Simulation summary

- CuMnHfS4 (Imma), absolute temperature 300 K: DFT (r2SCAN) median free path (heat carriers) 85 nm, median speed (heat carriers) 2.5 km/s, median lifetime (heat carriers) 27 ps
- hafnium disulfide (R-3m), absolute temperature 300 K: r2SCAN+rVV10 median free path (heat carriers) 62 nm, median speed (heat carriers) 2.9 km/s, median lifetime (heat carriers) 19 ps
- MnCrVS4 (Cm), at 300 K: DFT (r2SCAN) median free path (heat carriers) 23 nm, median speed (heat carriers) 3.2 km/s, median lifetime (heat carriers) 6.3 ps
- MgVO2 (Fd-3m), absolute temperature 300 K: r2SCAN+U median free path (heat carriers) 150 nm, median speed (heat carriers) 4.6 km/s, median lifetime (heat carriers) 35 ps